Calculated properties

HSE12 run on Mg1 Ta1 Ti1 (No. 129) finished: density of states within about 0.4 eV of the Fermi energy = 0.581 states/eV per atom
AM05 run on B2 PdCu, Pd-site Mg, 25% Mg finished: density of states within about 0.4 eV of the Fermi energy = 0.340 states/eV per atom
GGA-PBEsol run on Co1 Ta4 Zr1 (No. 123) finished: density of states within about 0.4 eV of the Fermi energy = 1.154 states/eV per atom
GGA-PBEsol run on Pt5Cu3 (R-3m) finished: density of states within about 0.4 eV of the Fermi energy = 0.763 states/eV per atom